Calculated properties

MgZn$_2$O$_3$ in No. 119, (110) plane strained biaxially by -1%; LDA; atomic volume: 11.5 Å3/atom
Sc$_2$Te$_2$S in No. 166; rev-vdW-DF2; atomic volume: 25.2 Å3/atom
Mg$_2$Cd$_5$STe$_6$ in No. 8, -2% uniaxial strain parallel to [010]; PET-OMAD-S (machine-learned potential); atomic volume: 32.1 Å3/atom
MnAl$_2$TiO$_6$ in No. 146, (0001) plane strained biaxially by -0.5%; r²SCAN (remark: not the ground state); atomic volume: 9.4 Å3/atom